r²SCAN+rVV10 predicts that the reaction HfCl4 → HfCl3* + Cl* at a full inhibitor layer of butanethiol (bound by BuSH → C4H9* + S* + ½ H2; 2.7 per nm²) on clean W(110) surface (lateral cell area: 1.48 nm²) (remark: not checked against measurements; the inhibitors move aside, over an unknown barrier) has an energy of the adsorbed products relative to the separated reactants of -0.78 eV.
ωB97X-D3(BJ) predicts that gaseous ZrEtCl⁺ (doublet, cation of: chloro(ethyl)zirconium) has a Zr(center)–C(ligand) distance of 2.114 Å, an internuclear separation R(Zr–Cl) of 2.276 Å and a C–Zr–Cl valence angle of 110 deg.
RPBE on rescaled rev-vdW-DF2 geometries predicts that subsurface F interstitial in Mo(110) (most favorable subsurface site in the 2.15–4.3 Å depth range for the most weakly adsorbed atom at a coverage of 5.3 F atoms per nm² (3 per supercell), the rest left on the surface) (remark: the same calculation in rev-vdW-DF2 missed its lab check on pure metals) has an energy difference ΔE with respect to F at the surface adsorption site of 5.27 eV.
a mean-field microkinetic model on rev-vdW-DF2 (worse than guessing on published processes) predicts that thermal ALD of RuSi on Ru/Si-terminated CsCl-type RuSi(110) from Ru(Me-amd)2(CO)2, then SiH4, then H2 (doses: 10 Pa for 2 s then 100 Pa for 10 s then 100 Pa for 10 s, with 5 s purges, Me-amd: N,N'-dimethylacetamidinate) (remark: this model missed its lab check; growth from the precursor alone may be false; the model has no sink for the precursor's carbon, so any that stays limits growth; saturation is unsure, as dense layers rebuild the surface; self-limited growth, off the film's composition) has a net Ru atom uptake per ALD cycle at 400 °C of 1.1 atoms/nm² and a net Si atom uptake per ALD cycle at 400 °C of 1.7 atoms/nm².
rev-vdW-DF2 gives the reaction Ti(CH3NCH2)* → Ti* + CH3NCH2* on Si-terminated C49-TiSi2(021) (axes a < c < b) (remark: this method missed its lab check; the surface itself rearranges) an activation barrier relative to the adsorbed reactant of 1.19 eV.
DD-PBE0 gives V_O containing one H in a-In2O3 (avg. over sites) (remark: a learned potential made the glass; not checked against measurements; in r2SCAN it would probably ionise first at most sites) a lowest Em for one H jump from metal to metal, charge +1 of 1.77 eV.
r²SCAN+rVV10 predicts that a wurtzite Ga0.67Sc0.33N(0001) capacitor with N-terminated WN(0001) electrodes under short-circuit boundary conditions (8 cation planes thick, ordered alloy with zigzag chains of the rarer cation, NiAs-type WN strained to fit the film, abrupt single-domain model, planes counted from the interface that the polarization points away from) (remark: not checked against measurements; an electrode reconstructed) has a N(EF) in cation plane 7 of 0.0049 per eV per cation and a N(EF) in cation plane 8 of 0.0062 per eV per cation.
r²SCAN+rVV10//rev-vdW-DF2 gives the surface dissociation step CHCCHC(ad) → 2 CHC(ad) on copper(111) (remark: the same calculation in rev-vdW-DF2 missed its lab check) an activation barrier relative to the adsorbed reactant of 1.04 eV.
LDA gives Pca21-phase Hf0.5Zr0.5O2 doped with 6.25% La and 6.25% Al (cation-site basis) and containing 3.12% compensating O vacancies (O-site basis) (stress-free boundary conditions, one quasirandom Hf14Zr14La2Al2O62 simulation cell, whole-cell polarization switching that swaps polar and spacer layers) (remark: not checked against measurements; the polar phase is strongly distorted; includes an atom's hop to another site) a switching barrier Eb of 18.1 meV per formula unit, a ΔE between final and initial polarization states, E_final − E_initial, with dopants kept on their original sites of 8.6 meV per formula unit and a half the switched polarization along c of 42.3 μC cm⁻².
r²SCAN+rVV10 gives a free-standing (001) film of 6 cation layers cut from polar orthorhombic (Pca21) ZrO2 (polar axis c, with 4 H2O taken up on each face and 1 × (H⁺ taken off on the positive face and H⁺ added on the negative face) per 27 Å² cell) (remark: not checked against measurements) an average net cation charge from Bader analysis in cation layer 1, counted from the face with positive bound charge of 2.68 e, an average net cation charge from Bader analysis in cation layer 2, counted from the face with positive bound charge of 2.68 e, an average net cation charge from Bader analysis in cation layer 3, counted from the face with positive bound charge of 2.68 e, an average net cation charge from Bader analysis in cation layer 4, counted from the face with positive bound charge of 2.68 e, an average net cation charge from Bader analysis in cation layer 5, counted from the face with positive bound charge of 2.68 e and an average net cation charge from Bader analysis in cation layer 6, counted from the face with positive bound charge of 2.70 e.
PBEsol ΔSCF on r²SCAN+rVV10 geometries gives a Cl atom (in Cl3H3MoN2; bonded to Mo; one of 2 alike) of the adsorbed product of the step O-MoCl4* + N2H4 → O-MoCl3(NHNH2)* + HCl (earlier: MoCl5 binds at O-H and loses Cl as HCl) on α-cristobalite SiO2 (101) with silanol number αOH = 4.9 nm⁻² (single silanols) (surface coverage 0.61 nm⁻²) (remark: its lab check passed, but had no case like this; the product may have lower forms) an EB(Cl 2p3/2) (adsorbate-free surface E_vac = 0, calibrated to one experimental line) of 204.97 eV.
r2SCAN predicts that an O atom (bonded to 1 In, 1 Ga and 1 Zn; 3.10 Å from the defect) at an O vacancy (charge +2; the missing O was bonded to 2 In and 1 Zn; nearest metals In at 1.9 Å, In at 2.3 Å, Zn at 2.4 Å, Ga at 3.4 Å and Ga at 3.5 Å) in amorphous InGaZnO4 (remark: not checked against measurements; a learned potential made the glass; includes a lasting rearrangement of the glass; without the cell's charged background, about 0.2 eV higher per unit of positive charge; with the core hole its sign may differ) has an initial-state ΔBE(O 1s) vs. the O mean in the defect-free film of -0.17 eV and a defect-induced initial-state shift in the O 1s binding energy of the same atom of 0.33 eV.